We ran optB88-vdW on rev-vdW-DF2 geometries on an ordered monolayer of the phosphonic acid C12H27O3P (R-PO(OH)2 → RPO3H* + ½ H2, R = dodecyl) on bare (110)-oriented NiAl surface (molecular coverage 3.46 nm⁻², 2 per periodic cell) (remark: this kind of calculation missed its lab check; such changes were mostly too negative; noisy by about 0.05 eV) and found that its work function shift ΔΦ on coating is -1.67 eV. We ran rev-vdW-DF2 on an ordered monolayer of the amine C4H11N (R-NH2 → RNH2*, R = butyl) on bare tetragonal SrTiO3(001), TiO2-ended (molecular coverage 3.3 nm⁻², 1 per periodic cell) (remark: this kind of calculation missed its lab check; such changes were mostly too negative) and found that its work function change upon coating (vacuum level shift, no band bending) is -2.11 eV. We ran BEEF-vdW on rev-vdW-DF2 geometries on an ordered monolayer of the carboxylic acid C8H8O2 (R-COOH → RCOO* + ½ H2, R = benzyl) on clean Pt(111) single-crystal surface (molecular coverage 4.28 nm⁻², 2 per periodic cell) (remark: this kind of calculation missed its lab check; such changes were mostly too negative) and found that its work function shift ΔΦ on coating is -1.58 eV. We ran rev-vdW-DF2 on an ordered monolayer of the amine C10H6F17N (R-NH2 → RNH2*, R = 1H,1H,2H,2H-perfluorodecyl) on bare monoclinic ZrO2(001) (1.86 molecules per nm², 1 per cell) (remark: this kind of calculation missed its lab check; such changes were mostly too negative; the surface may rebuild to a lower form) and found that its work function change upon coating (vacuum level shift, no band bending) is -0.54 eV.